DFT results

| formula | space group | case | method | result |
|---|---|---|---|---|
| Ge3Se3SnTe | Amm2 | +2% biaxial strain in the (100) plane, other dimensions held | HSE06+BSE | optical transition energy (median) 1.886 eV |
| lithium niobium sulfide (LiNbS2) | P-6m2 | - | vdW-DF-C09 | elastic stiffness constant C13 34.89 GPa; elastic stiffness constant C33 172.3 GPa; elastic stiffness constant C44 7.60 GPa; Poisson's ratio (Voigt–Reuss–Hill average) 0.339 |
| Fe-Co-Ni compound Fe2Co3Ni4 | C2/m | - | DFT-PBEsol | net spin moment 1.41 μB per atom |
| WMoSSe3 | Pm | +1.6% uniaxial strain along [010], other dimensions held | r2SCAN+D3(BJ) | ⟨dNN⟩ 2.467 Å; shortest Mo–neighbor distance in the first coordination shell 2.409 Å; maximum distance from Mo to its first-shell neighbors 2.538 Å |